Computed values

Calculations on glassy Si-Zr-Mg-O (cation ratio Si:Zr:Mg = 80:15:5) with r2SCAN meta-GGA (remark: a learned potential made the glass) yield a low-frequency dielectric constant of 5.37.
Calculations on glassy Ge-S-Se (37.2 at.% S and 22.8 at.% Se, balance Ge) with a learned potential yield a specific mass of 3.591 g/cm³, a number density n of 36.66 atoms/nm³ and an average coordination number of 2.771.